Simulation summary

| Crystal | Symmetry | Functional | Remark | Result |
|---|---|---|---|---|
| Hf2ON2 | P1, No. 1 | r2SCAN + spin-orbit coupling | - | energy separation of the spin-split valence bands 27 meV; CB spin splitting 0.00 meV; spin-splitting coefficient α for conduction electrons 0.07 eV Å |
| TiPN3 | Amm2, No. 38 | r2SCAN shifted to the HSE06 gap | - | theoretical offset of the absorption onset above the band gap 0.61 eV; optical absorption edge at 10 μm⁻¹ (direct transitions only) 2.87 eV; direct absorption coefficient at 589 nm 0.68 per μm; ideal solar cell efficiency for a 0.5 μm thick absorber with direct absorption only 16.6 % |
| V2Fe3Rh3 | Pmmm, No. 47 | r²SCAN | - | unscreened Drude ħω_p 4.15 eV; minimum unscreened ħω_p over polarizations 3.77 eV; energy of the lowest plasmon mode 10.77 eV; solar absorptance αs (opaque) 37 %; VLT (10 nm film) 9 %; hyperbolic bandwidth 0.00 eV |
| Zr5AgBi3 | P6_3/mcm, No. 193 | r²SCAN | - | ħω_p 2.68 eV; root-mean-square Fermi velocity 3.78 ×10⁵ m/s; λ × ρ0 27.8 ×10⁻¹⁶ Ω m²; smallest intraband plasma frequency 2.06 eV; maximum plasma energy ħω_p 3.61 eV; product of bulk resistivity and mean free path (ρ0λ) along the optimal axis 16.2 ×10⁻¹⁶ Ω m² |
| ZnTeO3 | Pbca | r²SCAN | - | elastic tensor component C44 14.6 GPa; elastic tensor component C55 24.1 GPa; elastic tensor component C66 55.8 GPa |
| K3Er3SnS8 | R-3m, No. 166 | r2SCAN+rVV10 | 4f levels left out | energy above hull (E_hull) 22 meV per atom; crystal density 4.22 g/cm3; formation energy with SOC -1.843 eV atom⁻¹ |
| Ba2Au4InBi3 | P-4m2, No. 115 | r2SCAN+rVV10 | - | ρλ product along the least favorable axis 64.5 ×10⁻¹⁶ Ω m² |
| UPtIn | P-62m, No. 189 | r²SCAN | - | magnitude of the U spin magnetic moment with spin-orbit coupling 2.20 μB |
| manganese metavanadate (MnV2O6) | C2/c, No. 15 | r2SCAN+U | - | electron effective mass 4.90 m₀ |
| NaMnAs | P4/nmm, No. 129 | r²SCAN | - | θCW -2430 K; magnon velocity (minimum) 10 km/s |
| WPd4Au | Pmmm, No. 47 | r²SCAN | - | real relative permittivity (n² − k²) at 633 nm -4.3; absorptive part ε2 of the complex permittivity for 633 nm light 31 |
| Ho2CrO6 | C2/c, No. 15 | r²SCAN | - | VB1–VB2 splitting 0.00 eV |